Simulation summary

MACE-MPA-0 (machine-learned potential) gives a neutral Ru vacancy in BaRuIrGe2 (I-4m2) (25-atom cell, from the pure elements) a formation energy of 0.9 eV.
r²SCAN+rVV10 predicts that a neutral gold-on-indium antisite (Au_In) (9-fold site) in Ni3AuIn2 (P-6m2) (36-atom cell, from the pure elements) has a formation energy of 1.3 eV.
DFT-r2SCAN gives a neutral oxygen interstitial defect (O_i) in Zr7TaC4N4 (Pm) (32-atom cell, from the pure elements) a formation energy of -0.5 eV.
optB88-vdW gives a neutral vacant yttrium site (Va_Y) in YMn2Ge2 (I4/mmm) (25-atom cell, from the pure elements) (remark: doubtful: it includes the strain energy of another functional's geometry) a formation energy of 4.0 eV.
DFT-PBEsol gives a neutral vacant boron site (Va_B) in BaCo2B2 (I4/mmm) (25-atom cell, from the pure elements) a formation energy of 2.4 eV.
AM05 predicts that a neutral copper-on-cobalt antisite (Cu_Co) in CoCuAl (P21/m) (24-atom cell, from the pure elements) (remark: doubtful: it includes the strain energy of another functional's geometry) has a formation energy of -0.2 eV.
DFT-r2SCAN gives a neutral vacant indium site (Va_In) (next to 1 Hg and 5 Te) in In4HgTe3 (P2/c) (32-atom cell, from the pure elements) a formation energy of 0.5 eV.
r²SCAN+SOC gives a neutral lanthanum-on-gallium antisite (La_Ga) (next to 7 Ga, 1 La and 6 Zn) in LaZn5Ga7 (C2) (26-atom cell, from the pure elements) a formation energy of -0.3 eV.
vdW-DF predicts that a neutral vacant lanthanum site (Va_La) (site 2 of 2) in La3Rh9P2 (P-3m1) (28-atom cell, from the pure elements) (remark: doubtful: it includes the strain energy of another functional's geometry) has a formation energy of 5.1 eV.
DFT (LDA) predicts that a neutral vacant selenium site (Va_Se) (site 6 of 6) in ordered CdS0.25Se0.75 (Pm) (32-atom cell, from the pure elements) (remark: doubtful: it includes the strain energy of another functional's geometry) has a formation energy of 3.1 eV.
MS-PBEl predicts that a neutral C vacancy in Ir2Ni4In2C (P4/mmm) (36-atom cell, from the pure elements) (remark: doubtful: it includes the strain energy of another functional's geometry) has a formation energy of 0.3 eV.
DFT-PBEsol gives a neutral N-on-C antisite in HfZr3CN3 (Pm-3m) (32-atom cell, from the pure elements) a formation energy of -1.8 eV.
DFT-r2SCAN gives a neutral Ga vacancy (site 3 of 4) in Ga4BAs5 (R3m) (70-atom cell, from the pure elements) a formation energy of 3.3 eV.
r²SCAN+D3(BJ) predicts that a neutral vacant silicon site (Va_Si) (site 2 of 3) in NbTi3Si3Ge (Pm) (32-atom cell, from the pure elements) has a formation energy of 2.3 eV.
DFT-r2SCAN predicts that a neutral scandium-on-rhodium antisite (Sc_Rh) in ScRhZn4 (F-43m) (24-atom cell, from the pure elements) has a formation energy of 2.0 eV.
MACE-MPA-0 (machine-learned potential) gives a neutral Pt vacancy (site 2 of 4) in Pt9AuCu2 (P4/mmm) (48-atom cell, from the pure elements) a formation energy of 1.5 eV.
DFT-r2SCAN predicts that a neutral cadmium-on-magnesium antisite (Cd_Mg) in MgCdZn2Se4 (P3m1) (32-atom cell, from the pure elements) has a formation energy of 1.5 eV.
MACE-MPA-0 (machine-learned potential) gives a neutral tellurium-on-indium antisite (Te_In) in BaIn2Te4 (I422) (28-atom cell, from the pure elements) a formation energy of 1.7 eV.
DFT-PBEsol gives a neutral platinum-on-silver antisite (Pt_Ag) in La3Pt7Ag2 (C2/m) (36-atom cell, from the pure elements) a formation energy of -1.0 eV.
SCAN predicts that a neutral copper-on-tin antisite (Cu_Sn) in PdCuSn (I4/mmm) (30-atom cell, from the pure elements) (remark: doubtful: it includes the strain energy of another functional's geometry) has a formation energy of 1.4 eV.
WC predicts that a neutral vacant tellurium site (Va_Te) (site 1 of 2) in ordered ZnSe0.25Te0.75 (Pmm2) (32-atom cell, from the pure elements) (remark: doubtful: it includes the strain energy of another functional's geometry) has a formation energy of 3.2 eV.
r²SCAN+D3(BJ)-ATM predicts that a neutral vacant arsenic site (Va_As) (next to 2 Al, 1 Ga and 1 In) in In3Ga2Al3As8 (P222) (32-atom cell, from the pure elements) has a formation energy of 3.5 eV.
DFT-r2SCAN gives a neutral Ba-on-Sr antisite in Ba3Sr2Ca (Cmmm) (24-atom cell, from the pure elements) a formation energy of 0.0 eV.
SevenNet-l3i5 (machine-learned potential) predicts that a neutral Cs-on-Rb antisite in CsRbTe3 (Cc) (30-atom cell, from the pure elements) has a formation energy of -0.1 eV.
DFT-r2SCAN gives a neutral zinc-on-mercury antisite (Zn_Hg) (site 2 of 3) in Hg3Zn3Se2Te4 (Pmm2) (24-atom cell, from the pure elements) a formation energy of -0.9 eV.
DFT-r2SCAN gives a neutral oxygen interstitial defect (O_i) in CaSnBr4 (C2/m) (36-atom cell, from the pure elements) (remark: doubtful: it includes the strain energy of another functional's geometry) a formation energy of 0.3 eV.
DFT-r2SCAN gives a neutral vacant germanium site (Va_Ge) in LaIrGe (P63/mmc) (24-atom cell, from the pure elements) a formation energy of 2.6 eV.
DFT-r2SCAN predicts that a neutral vacant copper site (Va_Cu) in Nb2Co3Cu (R-3m) (24-atom cell, from the pure elements) (remark: doubtful: the cells may be in different spin or electronic states, so their differences needn't come from the stated change) has a formation energy of -0.5 eV.
mBEEF gives a neutral niobium-on-zirconium antisite (Nb_Zr) in ZrNb5N6 (R32) (48-atom cell, from the pure elements) (remark: doubtful: it includes the strain energy of another functional's geometry) a formation energy of 1.2 eV.
r²SCAN+SOC gives a neutral vacant antimony site (Va_Sb) in a sheet of SiSbSe3 (30-atom cell, from the pure elements) (remark: doubtful: it includes the strain energy of another functional's geometry) a formation energy of 1.7 eV.
DFT-HSE06 gives a neutral helium interstitial defect (He_i) in RbTlC2O6 (R-3) (40-atom cell, from the pure elements) (remark: doubtful: it includes the strain energy of another functional's geometry) a formation energy of 0.2 eV.
DFT-PBEsol predicts that a neutral vacant germanium site (Va_Ge) (site 3 of 3) in Ti5Pt3Ni2Ge5 (C2) (30-atom cell, from the pure elements) has a formation energy of 4.6 eV.